According to DFT-LDA, CmPt2 (space group Fd-3m) (at 12 GPa) has a lowest Γ-point phonon frequency excluding acoustic modes (imaginary reported as negative) of 46.44 cm-1. According to vdW-DF-cx, SbIr7 (space group Fm-3m) has a density of states within about 0.4 eV of the Fermi energy of 0.746 states/eV per atom.